Crystal, Symmetry, Case, Theory, Result
elpasolite Rb₂NaYF₆, -, -, r²SCAN, crystal density 3.83 g/cc; cohesive energy 4.78 eV atom⁻¹
TlBiTe₂, "P3̄m1, #164", -, HSE06, calculated bandgap energy 0.54 eV
Pd₂Ga, "I4/mmm, #139", compare: structure, PBEsol against the same structure, ΔE (PBEsol) with respect to the trial's reported lower-lying structure 73 meV atom⁻¹
TlAsTeO₆, "P312, #149", -, r²SCAN, cell volume per atom 15.5 Å³/atom
Ra₇Sr₃(O₂)₁₀, "Pmmm, #47", -, HSE06, cell volume per atom 16.8 Å³/atom
LaZnAl3, I4mm, -, r²SCAN, calculated bandgap energy 0.00 eV
Cd₃GaSb₃, "Cm, #8", -, r²SCAN+rVV10, cell volume per atom 29.5 Å³/atom
Rb₃TlO₃, "C2/m, #12", -, GGA-PBE, total magnetic moment per atom 0.00 μB per atom
ordered Sr₀.₅Ca₀.₅Pt, "Cmcm, #63", -, GGA-PBE, total magnetic moment per atom 0.00 μB per atom
Rb₂LiCrBr₆, "P3̄m1, #164", -, r²SCAN, r2SCAN saturation magnetization μ_0M_s 0.00 T
Cs₂HfF₆, "P3̄m1, #164", -, HSE06, total magnetic moment per atom 0.00 μB per atom
Sr₂LuF₇, "I4mm, #107", -, r²SCAN, cell volume per atom 13.8 Å³/atom